Calculated properties

Within B3LYP-D4/C-PCM with no outer waters, aqueous [Rh(NH3)6]³⁺ (octahedral, singlet) is found to have a bond length from Rh to ammonia of 2.088 Å.